| formula | space group | functional | maximum ρλ over the transport axes [×10⁻¹⁶ Ω m²] |
|---|---|---|---|
| Ca2Ag5 | Ibam | r2SCAN | 18.3 |